First-principles data

LiCa7Mg16F48 in P2 | r2SCAN0 (remark: the magnetic order is undecided) | net magnetic moment 0.01 μB/atom
Cu5GaRuV6O23 in P2_1, #4 | r2SCAN+U+rVV10 | formation energy -1.67 eV/atom
ZnSeCl in P-1, #2 | r2SCAN+rVV10 | volume 23.8 Å³/atom
PrErO3 in Pnma, #62 | r²SCAN | hole self-trapping energy 0.54 eV | depth of the self-trapped hole's level 1.97 eV
Sn4V16O47Se in P1, #1 | HSE | theoretical band gap 2.75 eV
Ti8Si16O47Se(100) in P1, #1 | r²SCAN | surface energy 0.69 J/m2
Al2SbAs in P-4m2, #115 | HSE | theoretical least direct gap 1.33 eV | theoretical band gap with spin-orbit coupling 1.14 eV
ScAl9N10 in P3m1, #156 | r²SCAN | theoretical band gap 3.57 eV
ScGaO3 in P6_3cm, #185 | r²SCAN | electronic permittivity 4.17 | lowest optical vibration at Γ 115 cm⁻¹ | highest vibration at Γ, with the longitudinal shift 734 cm⁻¹
Au5Bi2Sb4(130) in C2/c, #15 | r2SCAN+D4 | work function 4.45 eV
Rb2Nb40Sb11Te4I2 in Imm2, #44 | r2SCAN+rVV10 | formation energy -0.41 eV/atom
Mg12SbTe10I in Pmm2, #25 | HSE | theoretical least direct gap 2.50 eV | theoretical band gap with spin-orbit coupling 2.38 eV